Task: estimate the PBE result for VZrSi2 in Pmmm.
Answer: E_f -0.34 eV/atom

Q: What does PBEsol give for BAlN2 in P-4m2?
A: The volume is 8.1 Å³ per atom.